First-principles data

Within r2SCAN, CaPdAl3 (space group Pnma) is found to have a spectral extent of optical hyperbolicity of 0.00 eV and an absorptive part ε<sub>2</sub> of the interband dielectric function averaged from 800 to 2500 nm of 44.

Within r2SCAN, Zn11Sn (space group I41/amd) is found to have a spectral extent of optical hyperbolicity of 0.00 eV and an absorptive part ε<sub>2</sub> of the interband dielectric function averaged from 800 to 2500 nm of 116.

CoNi9Ge2 (space group P4/mmm) was studied in r2SCAN, where its spectral extent of optical hyperbolicity equals 0.00 eV and its absorptive part ε<sub>2</sub> of the interband dielectric function averaged from 800 to 2500 nm equals 70.

tetragonal Sr<sub>2</sub>MnRhO<sub>6</sub> (space group I4/m) was studied in r2SCAN+U, where its spectral extent of optical hyperbolicity equals 0.21 eV and its absorptive part ε<sub>2</sub> of the interband dielectric function averaged from 800 to 2500 nm equals 5.9.

Within r2SCAN, orthorhombic Ba<sub>2</sub>PdAg<sub>3</sub> (space group Fmmm) is found to have a spectral extent of optical hyperbolicity of 0.00 eV and an absorptive part ε<sub>2</sub> of the interband dielectric function averaged from 800 to 2500 nm of 15.

Within r2SCAN, tetragonal Pd<sub>6</sub>SnSbTe (space group I4mm) is found to have a spectral extent of optical hyperbolicity of 0.00 eV and an absorptive part ε<sub>2</sub> of the interband dielectric function averaged from 800 to 2500 nm of 46.

Within r2SCAN, tetragonal Sr<sub>2</sub>Mg (space group P4/mmm) is found to have a spectral extent of optical hyperbolicity of 0.00 eV and an absorptive part ε<sub>2</sub> of the interband dielectric function averaged from 800 to 2500 nm of 22.

Within r2SCAN, tetragonal Sc<sub>3</sub>Ir<sub>2</sub>Zn (space group P4/mmm) is found to have a spectral extent of optical hyperbolicity of 0.00 eV and an absorptive part ε<sub>2</sub> of the interband dielectric function averaged from 800 to 2500 nm of 41.

CaLaPt2Zn4 (space group Amm2) was studied in r2SCAN, where its spectral extent of optical hyperbolicity equals 0.00 eV and its absorptive part ε<sub>2</sub> of the interband dielectric function averaged from 800 to 2500 nm equals 39.

Within r2SCAN, rhombohedral Au<sub>2</sub>GaGe (space group R3m) is found to have a spectral extent of optical hyperbolicity of 0.00 eV and an absorptive part ε<sub>2</sub> of the interband dielectric function averaged from 800 to 2500 nm of 60.

Within r2SCAN, tetragonal Y<sub>2</sub>Ni<sub>2</sub>Ag (space group P4/mbm) is found to have a spectral extent of optical hyperbolicity of 0.00 eV and an absorptive part ε<sub>2</sub> of the interband dielectric function averaged from 800 to 2500 nm of 40.

Within r2SCAN, rhombohedral Ca<sub>2</sub>Mg<sub>2</sub>Zn<sub>15</sub> (space group R-3m) is found to have a spectral extent of optical hyperbolicity of 0.00 eV and an absorptive part ε<sub>2</sub> of the interband dielectric function averaged from 800 to 2500 nm of 52.

orthorhombic Mg<sub>4</sub>AgIn<sub>2</sub> (space group Cmmm) was studied in r2SCAN, where its spectral extent of optical hyperbolicity equals 0.00 eV and its absorptive part ε<sub>2</sub> of the interband dielectric function averaged from 800 to 2500 nm equals 48.

Within r2SCAN, La2Zn2Al (space group C2/m) is found to have a spectral extent of optical hyperbolicity of 0.00 eV and an absorptive part ε<sub>2</sub> of the interband dielectric function averaged from 800 to 2500 nm of 44.

monoclinic Mg<sub>8</sub>Rh<sub>2</sub>Ir (space group C2/m) was studied in r2SCAN, where its spectral extent of optical hyperbolicity equals 0.00 eV and its absorptive part ε<sub>2</sub> of the interband dielectric function averaged from 800 to 2500 nm equals 31.

Within r2SCAN, tetragonal Y<sub>2</sub>Pd<sub>4</sub>ZnSi<sub>3</sub> (space group P-4m2) is found to have a spectral extent of optical hyperbolicity of 0.00 eV and an absorptive part ε<sub>2</sub> of the interband dielectric function averaged from 800 to 2500 nm of 34.